HSE06 with spin–orbit coupling predicts that the InxGa1−xSb (x = 0.6875)/InxAl1−xSb (x = 0.25) interface grown on In0.6875Al0.3125Sb(001) has a conduction band discontinuity ΔE_c (positive if higher in In0.25Al0.75Sb) of 0.842 eV, a valence band discontinuity ΔE_v (positive if higher in In0.6875Ga0.3125Sb) of 0.239 eV, a calculated E_g(In0.6875Ga0.3125Sb) of 0.0676 eV and a calculated E_g(In0.25Al0.75Sb) of 1.15 eV.
r2SCAN+rVV10 predicts that barium titanate (100) (Amm2) covered by niobium diantimonide (001) (C2/m) has a shortest interatomic distance across the interface of 2.02 Å and an interface dipole of -0.355 eV.
r2SCAN+rVV10 gives I4/mcm BaTe2(101) on P4/nmm Ba2OTe(001) an interfacial work of separation of 0.451 J/m², a shortest interatomic distance across the interface of 2.82 Å and an interface dipole of 1.05 eV.
r2SCAN+rVV10 predicts that calcium oxide (100) (Fm-3m) covered by gallium borate (10-14) (R-3c) has an interfacial work of separation of 0.942 J/m², a shortest interatomic distance across the interface of 1.52 Å and an interface dipole of 1.23 eV.
r2SCAN+rVV10 with HSE06 band edges gives R-3m KErS2(0001) on Cmcm Ta3N5(001) (remark: 4f levels left out) a valence band discontinuity ΔE_v (positive if higher in KErS2) of 0.151 eV and a conduction band discontinuity ΔE_c (positive if higher in KErS2) of 1.12 eV.
a dielectric-dependent hybrid with spin–orbit coupling predicts that LaAl0.5Y0.5O3/La0.5Bi0.5ScO3 on La0.5Bi0.5ScO3(001) (remark: this method failed a lab check: barrier for electrons) has a conduction band discontinuity ΔE_c (positive if higher in La0.5Bi0.5ScO3) of -2.13 eV.
r2SCAN+rVV10 gives magnesium antimonate (100) (P42/mnm) covered by palladium(111) (Fm-3m), coincidence cell 2 a shortest interatomic distance across the interface of 2.01 Å and an interface dipole of -1.49 eV.
r2SCAN+rVV10 gives MgAs4(101) (P41212) covered by aluminum(100) (Fm-3m) a shortest interatomic distance across the interface of 2.49 Å and an interface dipole of 0.0552 eV.
r2SCAN+rVV10 gives bismuth telluride (0001) (R-3m) covered by lanthanum(0001) (P63/mmc) (remark: this method failed a lab check: work of separation) an interfacial work of separation of 1.76 J/m².
TASK gives Si2Se in Cmcm a calculated energy difference ΔE_g between the smallest direct and fundamental band gaps in TASK of 0.00 eV.
r2SCAN+rVV10 gives Co2MnSn(100) (Fm-3m) covered by niobium monoxide (100) (Pm-3m) an interfacial work of separation of 5.81 J/m², a shortest interatomic distance across the interface of 1.97 Å and a ΔΦ (NbO relative to Co2MnSn) of -0.920 eV.
r2SCAN meta-GGA gives tetragonal Gd2Mo3O12 (remark: the magnetic order is undecided) a magnetic moment of 0.00 μ_B/atom.